Computed values

At the RPBE on rescaled r2SCAN geometries level, O bound to the Ti vacancy in dititanium nitride (space group P4$_2$/mnm, no. 136) (remark: not checked against measurements) shows a log10 of the vacancy-to-host-atom ratio at which half of the oxygen is trapped at 100 °C of -6.5, a log10 of the vacancy-to-host-atom ratio at which half of the oxygen is trapped at 400 °C of -3.8 and a log10 of the vacancy-to-host-atom ratio at which half of the oxygen is trapped at 800 °C of -2.6. According to r2SCAN+rVV10, the band of the torsion of OH bonded to Hf (one mode per cell) at the reacting site before the step Hf-O-H* + ZrCl4 → Hf-O-ZrCl3* + HCl (earlier: HfCl4 binds at O-H and loses Cl as HCl, then H2O replaces the grafted group's Cl with OH, releasing HCl (three times)) on α-cristobalite SiO2(101) with 4.9 single silanols per nm² (1.6 nm² cell) (remark: less sure, as it couples to atoms that were held) has a weight of the assigned motion in the band of 79 %. According to r2SCAN-D4/SMD//B3LYP-D4, the reaction SiH$_2$(OH)-SiH$_2$SiH$_3$ + HF$_2$⁻ (Si-Si cleavage, aqueous, Si cluster model) (3 additional explicit water molecules, 1 M etchant, associative mechanism) (remark: this method missed its lab check) has a Gibbs free energy of the reactant complex relative to the separated reactants at 25 °C of 14.1 kJ/mol, a Gibbs free energy of the first transition state (Si-F bond formation) relative to the separated reactants at 25 °C of 47.3 kJ/mol, a Gibbs energy change from the separated reactants to the first intermediate (adduct) at 25 °C of 30.6 kJ/mol, a G(TS2) − G(separated reactants) for the Si–Si bond-breaking step at 25 °C of 52.6 kJ/mol, a ΔG(separated reactants → Int2) at 25 °C, with the bond cleaved and a new substituent on the central atom of 35.8 kJ/mol and a TS3 Gibbs energy vs. free reactants (2 H transfers, 25 °C) of 35.8 kJ/mol. According to RPBE on rescaled r2SCAN geometries, the H-O interstitial pair in copper dialuminide (space group I4/mcm, no. 140) (θ-phase supercell with 96 lattice sites) (remark: not checked against measurements; only an order of magnitude, with no vibrational entropy) has a base-10 logarithm of the mass-action constant for pair formation at 100 °C (dilute solution, concentrations per host atom) of 1.8 and a base-10 logarithm of the mass-action constant for pair formation at 400 °C (dilute solution, concentrations per host atom) of 1.5. At the r2SCAN on r2SCAN+rVV10 geometries level, a free-standing (101) slab of polar orthorhombic (Pca21) HfO$_2$ with 8 cation layers (after in-plane cell relaxation, using pre-relaxation areas, no surface passivation, c as polar axis, P+ and P− faces as cut) (remark: not checked against measurements) shows an energy of the uncleaved crystal above the bulk monoclinic phase (space group P21/c) of 61.7 meV per cation. At the HSE06 level, interstitial H near the interface of amorphous Al2O3 on bixbyite In2O3(001) (4.9 Å into the amorphous Al2O3 from interface 2, bonded to 1 O at charge +1, bonded to 2 Al at charge -1) (remark: one site in one model; one charge is only metastable; this method missed its lab check) shows a (+1/-1) charge transition level above the VBM of amorphous Al$_2$O$_3$ of 3.71 eV and an E$_C$ − E$_t$ (+1/-1, a-Al$_2$O$_3$) of 1.73 eV. According to r2SCAN, off-center B on V's site in VSi2 (space group P6222) has a point-defect relaxation volume from a 243-site supercell calculation of 1.0 Å³, a separation between the defect atom and its nearest V neighbour of 2.06 Å, a Δr(B), displacement of the defect atom from the site centre of 1.08 Å and a Bader net charge of the boron atom forming the defect of -1.45 e. According to optB88-vdW//rev-vdW-DF2, atomic H coadsorbed with Cp on Ru(0001) (Cp preadsorbed at 1.3 per nm²) (supercell area of 1.59 nm²) (remark: the same calculation in rev-vdW-DF2 missed its lab check on clean surfaces; the clean surface's cell may differ in width) has a ΔE$_{ads}$ relative to the clean surface (positive = weaker adsorption) of 0.01 eV.